Computed values

Formula, Space group, Functional, Formation enthalpy [eV atom⁻¹], experiment
Ti3Ta3B4, Amm2, r2SCAN meta-GGA, -0.70, -
Co2Ni5Cu2, C2/m, r2SCAN meta-GGA, 0.04, -
CmI2Cl, C2/m, r2SCAN+rVV10, -1.84, -
C22H22Cl2CuN2O8S2, P-1, r2SCAN+rVV10, -0.07, -
FrSc5Te8, C2/m, r2SCAN+rVV10, -1.48, -
Ti2NiRuSb2, I-42d, r2SCAN meta-GGA, -0.70, -
CaAg2As2, I4/mmm, r2SCAN meta-GGA, -0.45, -
Ta3Nb4, I4/mmm, r2SCAN meta-GGA, 0.00, -
Dy4B4O11F2, C2/c, r2SCAN meta-GGA, -3.45, -
C11H8Cl2N2OZn, C2/c, r2SCAN+rVV10, -0.23, -
C16H8F2N2O2, P2_1/c, r2SCAN+rVV10, -0.23, -
Ti6CO3N2, C2/m, r2SCAN meta-GGA, -2.21, -
Ni4AgIn, F-43m, r2SCAN meta-GGA, 0.05, -
Na3ReO5, P3121, r2SCAN meta-GGA, -1.94, -
Sc4Pd5Au, C2/m, r2SCAN meta-GGA, -0.86, -
hexagonal tungsten disilicide, -, r2SCAN meta-GGA, -0.24, "WSi2 (I4/mmm): formation enthalpy -92.885 kJ/mol, or -0.32089 eV/atom"
Ni3Zn3Ge, R-3m, r2SCAN meta-GGA, -0.19, -
BaLa4Mg5, P4/mmm, r2SCAN meta-GGA, -0.10, -
C3H3Cu3I3N3, Pnma, r2SCAN+rVV10, -0.06, -
K2FeC4O4, Fddd, r2SCAN meta-GGA, -0.98, -
CaPd4Al3, R-3m, r2SCAN meta-GGA, -0.84, -
C21H14ClNO, P-1, r2SCAN+rVV10, -0.03, -
Y2CrGaC, P4/mmm, r2SCAN meta-GGA, -0.45, -
Sc4Hf2Sn3C3, C2/c, r2SCAN meta-GGA, -0.83, -
VTeSe4, P-1, r2SCAN+rVV10, -0.36, -
Hg2GaBr, P21/m, r2SCAN+rVV10, -0.23, -
CaLaPd2P2, P63/mmc, r2SCAN meta-GGA, -1.30, -
Li2TcF6, P-31m, r2SCAN meta-GGA, -2.84, -
Zr2Cr4Fe3C3, C2/c, r2SCAN meta-GGA, -0.19, -
C16H17NO3S2, P-1, r2SCAN+rVV10, -0.17, -
SrY2Ir9, R-3m, r2SCAN meta-GGA, -0.51, -
BaZnMoF7, P2_1/c, r2SCAN+U, -3.19, -